Calculated properties

Crystal & Case & Functional & Remark & Adsorption energy (negative values indicate binding) [eV] & ΔΔE_ads vs. clean surface (positive = weaker binding) [eV] \\
\hline
RuF5 on the (0001) surface of ruthenium precovered with 15.7 zinc atoms per nm² & 1.02 nm² cell & optB88-vdW//rev-vdW-DF2 & the same calculation in rev-vdW-DF2 missed its lab check on clean surfaces; an adsorbed state may be short-lived; it may split as it lands & -3.06 & 1.45 \\